We ran r2SCAN on an O atom (bonded to 2 In and 1 Ga; 2.69 Å from the defect) at interstitial H (charge -1; as H on metal; nearest metals Zn at 1.7 Å, In at 2.2 Å, In at 2.2 Å, Ga at 2.9 Å and In at 3.3 Å) in InGaZnO4 in a low-density amorphous state at 4.75 g/cm³ (remark: not checked against measurements; a learned potential made the glass; usually not the lowest form at this charge; includes a lasting rearrangement of the glass; without the cell's charged background, about 0.2 eV higher per unit of positive charge; with the core hole its sign may differ) and found that its O 1s XPS binding energy shift (initial-state approximation) referenced to the mean of all O sites in the defect-free film is -0.49 eV and its change in the atom's initial-state O 1s binding energy on introducing the defect is -0.29 eV.